Compound & Case & Method & Remark & Zinc-67 quadrupolar coupling C_Q [MHz] \\
\hline
InGaZnO$_{4}$ quenched into the amorphous state at 270 K ps⁻¹ & Zn atom (bonded to 4 O at 1.90 to 2.17 Å), defect-free, quenched sample 7 & r2SCAN with semicore states & such values missed their lab check; a learned potential made the glass & 31.7 \\